Simulation summary

[r2SCAN + SOC] Ba₂Ge₂Te₅ (Pna2₁): r2SCAN gap with the coupling = 0.93 eV